DFT results

Q: What does r²SCAN give for LiInO2 (space group R-3m, rhombohedral)?
A: The electron band mass is 0.36 m_e.

Task: estimate the r2SCAN+rVV10 result for ordered ZrI1.5Br0.5 (space group Pmn21, orthorhombic).
Answer: electron band mass 1.12 m_e

Q: What does r²SCAN give for LiMg3GaO5 (space group Cm, monoclinic)?
A: The electron band mass is 0.41 m_e.

Q: What does r²SCAN give for orthorhombic BaSi2O5?
A: The electron band mass is 0.49 m_e.

Q: What does r2SCAN+rVV10 give for Cs2LuAuI6 (space group Fm-3m, cubic)?
A: The electron band mass is 0.21 m_e.

Task: estimate the r²SCAN result for Ra2LaTaO6 (space group R-3, rhombohedral).
Answer: electron band mass 0.72 m_e

Q: What does HSE06 with spin-orbit coupling where it matters give for Ba2ZnN2 (space group I4/mmm)?
A: The electron band mass is 0.64 m_e.

Q: What does r2SCAN+U+rVV10 give for NaCrO2 (space group I41/amd, tetragonal)?
A: The electron band mass is 0.95 m_e.

Q: What does r²SCAN give for RbTlBi2S4 (space group R-3m, rhombohedral)?
A: The electron band mass is 0.27 m_e.

Task: estimate the r²SCAN result for K2Se3 (space group Cmc21, orthorhombic).
Answer: electron band mass 0.51 m_e

Q: What does r2SCAN+rVV10 give for AgZn2GaTe4 (space group Pmn21)?
A: The electron band mass is 0.12 m_e.

Q: What does r²SCAN give for SbSCl (space group Pnma, orthorhombic)?
A: The electron band mass is 0.65 m_e.

Task: estimate the r²SCAN result for Zn4TeO7 (space group F-43m, cubic).
Answer: electron band mass 0.17 m_e

Task: estimate the r²SCAN result for BaMn2N2 (space group I4/mmm, tetragonal).
Answer: electron band mass 0.49 m_e

Q: What does r²SCAN give for TeO2 (space group P21/c, monoclinic)?
A: The electron band mass is 0.70 m_e.

In experiments on InTe (tetragonal, I4/mcm), the electron mass is 0.09 m_e.
Q: What does r2SCAN+rVV10 give for InTe (space group P63/mmc, hexagonal)?
A: The electron band mass is 0.28 m_e.